{"formula": "C26H16Te2", "sg": "P21/c", "xc": "r2SCAN+D3(BJ)", "remark": "doubtful", "electron effective mass m* [mₑ]": 1.50}
{"formula": "ordered BaMo0.5W0.5O4", "sg": "I-4", "xc": "r2SCAN meta-GGA", "remark": "doubtful", "electron effective mass m* [mₑ]": 2.28}